formula  space group  theory  worst-axis ρ0λ [×10⁻¹⁶ Ω m²]
Zr2TiNiPd3As4  Pm  DFT (r2SCAN)  210